Calculated properties

## Ti2NbB4 (Imm2)
a learned potential, at 300 K with vibrations, on a structure that the potential relaxed and DFT didn't results
volume at 300 K with vibrations by a learned potential: 9.96 Å³ per atom